Calculations on the initial uptake of bis(cyclopentadienyl)ruthenium after the inhibitor butylphosphonic acid (100 Pa; a layer with a one-molecule gap in each cell wherever it stays, which leaves SiOCH with none) on Cu(111) (bare) versus SiOCH, represented by methylated amorphous SiO2 with 2.8 Si–CH3 and 1.4 OH per nm² (precursor gas at 10 Pa) with transition-state theory on r²SCAN+rVV10 (no better than guessing on published processes) (remark: this method missed its lab check on sticking probabilities; first steps on ideal surfaces, not a film's selectivity; one patch of a glass that a learned potential made; the slab may have a lower form; this approach missed its lab check on selectivity; uptake on Cu(111) is rough; uptake on SiOCH may be too low) yield a log10 of the uptake rate ratio of Cu(111) to SiOCH at 250 °C of -12.6 and a log10 of the uptake rate ratio of Cu(111) to SiOCH at 350 °C of -11.2.